Calculations on the gas-phase ligand exchange Si(CH3)3(N(CH3)2) + GeH4 → SiH(CH3)3 + GeH3N(CH3)2 with PW6B95-D3(BJ)//ωB97X-D3(BJ) (remark: not checked against measurements) yield a reaction enthalpy at 298 K of 57.2 kJ/mol.